First-principles data

RPBE//r2SCAN+rVV10 gives the removal of one surface atom as SiF4(g) on (0001) face of α-quartz (SiO$_2$), originally adsorbate-free and capped by Si-O-Si bridges, with 3.5 × 10¹⁴ O atoms/cm² each replaced by 2 F (lateral cell area of 1.44 nm²) (remark: not checked against measurements; a rebuilt layer, which a real surface needn't reach; an upper bound) an E$_{removal}$ (easiest site found, any ligands from the surface) of 6.54 eV.
HSE06 on r2SCAN geometries gives an O atom (bonded to 1 In and 2 Ga; to 2 In and 2 Ga without the defect; 1.81 Å from the defect) at interstitial H (charge +1; as a hydroxyl; nearest metals Ga at 2.5 Å, Ga at 2.5 Å, In at 2.7 Å, In at 2.7 Å and In at 3.0 Å) in a-InGaZnO$_4$ obtained at a quenching rate of 3 K ps⁻¹ (remark: such values missed their lab check; a learned potential made the glass) a ¹⁷O quadrupole coupling constant (C_Q) of 3.76 MHz.